Simulation summary

## Nb2CSb MAX phase
HISS results
calculated band gap: 0.00 eV

## BeAs2 (P2_1/c, No. 14), P = 5 GPa
PBEsol0 results
calculated band gap: 1.99 eV

## AlSbSe (Cm)
DFT-HSE06 results
calculated band gap: 1.71 eV

## CdTe (R-3m)
HSE12s results
calculated band gap: 1.39 eV
measured: CdTe (phase not stated): band gap = 1.5 eV (rounded value)

## Cd2PbO4 (Pbam)
MN12-SX results
calculated band gap: 1.26 eV
measured: Cd2PbO4 (amorphous): optical gap = 1.8 eV

## Ag6PNbS8 (P-4m2)
BEEF-vdW results
calculated band gap: 1.50 eV

## Rb2ZnHgF6 (Fm-3m, No. 225)
GW (G₀W₀@HSE06) results
calculated band gap: 5.36 eV

## Ag4AlSnSb2 (P-4m2, No. 115), using the Ag4InSnSb2 cell parameters
DFT-HSE06 results
calculated band gap: 0.00 eV